Simulation summary

Crystal; Symmetry; System; Method; Remark; Result
TiPd2Cu; I4/mmm; on the lattice of HfPd2Cu; PBEsol; doubtful; Drude ħω_p (c-axis component) 4.419 eV
AgZnPd₄Ca₄; C2/m; -; r2SCAN; -; lowest zone-center optical phonon frequency (negative if imaginary) 57.74 cm^-1
Pd3PtAg2S6; P-3m1; at 4 GPa; PBEsol; without LO-TO splitting; highest-frequency Γ mode without LO–TO splitting 360 cm^-1
KBiF₆ (potassium hexafluorobismuthate(V)); P312; -; WC; -; computed electronic band gap 3.5 eV
Zn₃MgGe₂O₈; Cm; -; PBEsol; doubtful: the cell and its end members may not have kept one structure; E_mix (ref. Mg₂GeO₄ and Zn₂GeO₄, both Cmc21) 2.253 meV atom⁻¹
WScMg₂S₅O; P1; -; PET-OMAD-S (machine-learned potential); -; "shear sound speed (polycrystalline) 3.059 km s⁻¹; elastic Debye temperature θD 388.8 K"
SnHfS₄; P3̄m1; -; r²SCAN+D3(BJ); -; cell volume per atom 23 Å³ per atom
ReMo2S3Se2Te; Cm; -; r²SCAN+D3(BJ); doubtful: the cell and its end members may not have kept one structure; E_mix (ref. Mo₃S₃Se₂Te and Re₃S₃Se₂Te, both Cm) 30.73 meV atom⁻¹
Ni₄RhNb; F4̄3m; -; r²SCAN+rVV10; -; density of states within about 0.4 eV of the Fermi energy 1.071 states/eV per atom
W₃Nb₂C₂N₃; P6̄m2; -; r2SCAN; -; "length of lattice vector a 2.928 Å; unit cell dimension c 14.29 Å; density ρ 12.57 g cm⁻³; average nearest-neighbor distance 2.180 Å"
WLuN₃; R3c; -; r2SCAN; -; electron band mass 0.56 m_0
CsHSe; P2₁/m; -; EV93; -; "average ε∞ 2.758; n∞ (orientational average) 1.661"